Simulation summary

Sr3IrN3 (0001) (P6_3/m, #176), 10.5 Å film; HSE06; density of states within about 0.2 eV of the Fermi energy 0.662 states/eV per atom
YRh2B2C (1 0 0) (I4/mmm, #139), 9.4 Å film; HSEsol; density of states within about 0.2 eV of the Fermi energy 0.201 states/eV per atom
Sc4IrCoNi2 (11-20) (R-3m, #166), 11.1 Å film; GAM; density of states within about 0.2 eV of the Fermi energy 0.670 states/eV per atom
HfIr2Zn (1 1 0) (Fm-3m, #225), 11.0 Å film; optB86b-vdW (remark: doubtful); density of states within about 0.2 eV of the Fermi energy 0.484 states/eV per atom
MnFe3Co (0 1 0) (Cm, #8), 3.9 Å film; PBEsol; density of states within about 0.2 eV of the Fermi energy 1.379 states/eV per atom; spin polarization near the Fermi level -12.93 %; maximum site-projected spin moment 2.612 Bohr magnetons
Cr8Ru5 (10-11) (R-3m, #166), 3.9 Å film; PBEsol; density of states within about 0.2 eV of the Fermi energy 1.203 states/eV per atom
SrPtAuSn2, (100) film, about 9 Å thick (on the ordered crystal's own axes), with Ge for the outermost Sn; WC (remark: doubtful); density of states within about 0.2 eV of the Fermi energy 0.543 states/eV per atom
Mg3La4Ge (1 1 0) (P4/mmm, #123), 8.3 Å film; PBEsol; density of states within about 0.2 eV of the Fermi energy 0.987 states/eV per atom
Au5Zn4Ge (1 0 1) (P4/mmm, #123), 6.3 Å film; r2SCAN; density of states within about 0.2 eV of the Fermi energy 0.369 states/eV per atom
PtPdCu2 (Fm-3m, #225); PBEsol; density of states within about 0.2 eV of the Fermi energy 1.244 states/eV per atom; mean magnitude of the group velocity on the Fermi surface 2.216 10⁵ m/s; Hill shear modulus 43.49 GPa; Hill-averaged Young's modulus 121.9 GPa; single-crystal elastic constant C11 216.3 GPa; single-crystal elastic constant C12 200.6 GPa
SrTaIr (1 0 0) (P4/nmm, #129), 6.8 Å film; r2SCAN; density of states within about 0.2 eV of the Fermi energy 1.274 states/eV per atom
YSc2Ni3, (110) film, about 9 Å thick, with Hf for the outermost Sc; PBEsol; density of states within about 0.2 eV of the Fermi energy 0.790 states/eV per atom
PdAl2, (110) film, about 15 Å thick, with Ga for the outermost Al; r2SCAN; density of states within about 0.2 eV of the Fermi energy 0.382 states/eV per atom
TiNiGe2 (P4/nmm, #129); r2SCAN-L; density of states within about 0.2 eV of the Fermi energy 0.750 states/eV per atom
ScHfIrPd (F-43m); r2SCAN+SOC; density of states within about 0.2 eV of the Fermi energy 0.564 states/eV per atom; mean magnitude of the group velocity on the Fermi surface 4.769 10⁵ m/s
Al2AsSb (R-3m), (010) surface, 3.8 Å film; BEEF-vdW (remark: doubtful); density of states within about 0.2 eV of the Fermi energy 0.178 states/eV per atom
CaIrGaAl (11-20) (R3m, #160), 8.5 Å film; PBEsol; density of states within about 0.2 eV of the Fermi energy 0.712 states/eV per atom
CsCuF3 (1 0 0) (I4/mcm, #140), 6.5 Å film; r2SCAN+SOC (remark: doubtful); density of states within about 0.2 eV of the Fermi energy 0.225 states/eV per atom
ScAg2Zn (P4mm, #99); LDA; density of states within about 0.2 eV of the Fermi energy 0.686 states/eV per atom; mean magnitude of the group velocity on the Fermi surface 3.745 10⁵ m/s
TiRu6Al5 (0 1 0) (Cmmm, #65), 12.7 Å film; HISS; density of states within about 0.2 eV of the Fermi energy 0.404 states/eV per atom
Nb4AlC2P (11-20) (P-6m2, #187), 4.8 Å film; HSE06; density of states within about 0.2 eV of the Fermi energy 0.431 states/eV per atom
Pd7Cu5, (100) film, about 7 Å thick ({10-10} on the underlying hexagonal axes), with Ni for the outermost Cu; r2SCAN; density of states within about 0.2 eV of the Fermi energy 0.865 states/eV per atom; spin polarization near the Fermi level -34.91 %; maximum site-projected spin moment 1.160 Bohr magnetons
Ta2AuAl (1 1 0) (P4/mmm, #123), 4.0 Å film; PBEsol; density of states within about 0.2 eV of the Fermi energy 0.719 states/eV per atom
BaLaAu4 (P6/mmm); HISS; density of states within about 0.2 eV of the Fermi energy 0.505 states/eV per atom
Hf2Ga2Al (1 0 0) (Fdd2, #43), 9.3 Å film; HSE03; density of states within about 0.2 eV of the Fermi energy 0.520 states/eV per atom
TaMoN2 (11-20) (P-3m1, #164), 4.3 Å film; PBEsol; density of states within about 0.2 eV of the Fermi energy 0.702 states/eV per atom
ZrPdSn (Pnma), (010) surface, 6.8 Å film; rev-vdW-DF2; density of states within about 0.2 eV of the Fermi energy 0.952 states/eV per atom
Zr2TiTe6 (C2/m, #12), sheet, 2 layers; rMS-RPBEl; density of states within about 0.2 eV of the Fermi energy 0.302 states/eV per atom
NiCu2Al2 (0 1 0) (Cm, #8), 3.5 Å film; WC (remark: doubtful); density of states within about 0.2 eV of the Fermi energy 0.359 states/eV per atom
IrSn4 (1 0 0) (P4/nbm, #125), 12.7 Å film; TASK (remark: doubtful); density of states within about 0.2 eV of the Fermi energy 0.445 states/eV per atom
Nb5VW4 (1 1 0) (P4/mmm, #123), 9.0 Å film; HSE12; density of states within about 0.2 eV of the Fermi energy 0.604 states/eV per atom
LaRuNAs (1 0 0) (P4/nmm, #129), 6.1 Å film; r2SCAN+SOC; density of states within about 0.2 eV of the Fermi energy 0.480 states/eV per atom